Calculations on an O atom (bonded to 2 In and 2 Ga; 3.35 Å from the defect) at an O vacancy (charge 0; the missing O was bonded to 1 In, 1 Ga and 1 Zn; nearest metals In at 1.7 Å, Ga at 1.7 Å, Zn at 2.4 Å, Ga at 3.0 Å and Zn at 3.7 Å) in amorphous InGaZnO4 of low density (4.75 g/cm³) with LAK on r2SCAN geometries (remark: such values missed their lab check; a learned potential made the glass) yield a ¹⁷O QCC (C_Q) of 3.80 MHz.